Calculated properties

HSE06 hybrid DFT run on TaGdCa2O6 (space group P2_1, no. 4) finished: calculated band gap Eg = 6.1 eV
r2SCAN meta-GGA run on (101)-oriented Ta4ScGe3 surface (space group I4/mcm, no. 140) finished: γ_surf = 2.0 J/m^2